First-principles data

TiZr₂Se₃H₃I₃ (Cm) by HSE06+D3 -> mean distance from Zr to its 3 nearest neighbours 2.119 Å, mean distance from Ti to its 3 nearest neighbours 2.014 Å
TiHf₂CN₂ (I4/mmm), in the unit cell of Hf₂ZrCN₂ by PBEsol -> resistivity from phonons at 300 K (in the basal plane) 15.42 μΩ cm, resistivity from phonons at 300 K (along c) 37.86 μΩ cm, electron-phonon coupling constant λ 0.516, electrons' mean free path at 300 K 5.681 nm
Zr₂Au₄Se₃S₃ (Cm) by r²SCAN -> volume 25 Å³/atom
CsRbLi2Sn2S4 (Cm) by r²SCAN -> bulk modulus 16 GPa
Rh₂Nb (Fd3̄m) by SCAN -> density of states within about 0.2 eV of the Fermi level 1.368 states/eV per atom
GaPdPt₂ (Fmmm) by LDA -> density of states within about 0.2 eV of the Fermi level 0.596 states/eV per atom
Cu₂GeSTe₂ (Imm2), uniaxially strained by +1.5% along [001] by PET-OMat-S (machine-learned potential) -> volume 24 Å³/atom
ZrMgNa₂Se₄ (P2/m), +1% biaxial strain parallel to (010) by r²SCAN -> longest distance from Se to its first shell of neighbours 3.062 Å, strain normal to the (010) plane -0.477 %
Mg3ZnO4 (P3m1) by vdW-DF3-opt1 -> calculated smallest direct gap 2.142 eV
Zn₂HgCdS₄ (R3m) by PBEsol -> bulk modulus 67 GPa
TeSeO₆ (R3̄), +2.4% strain along [0001], no Poisson relaxation by r²SCAN -> energy relative to the unstrained cell 6.127 meV/atom, uniaxial stress, positive in tension 7.725 GPa
Mg4S2SeTe (I-42m) by PBEsol (remark: doubtful) -> hole mass (harmonic mean over directions) 0.846 m_e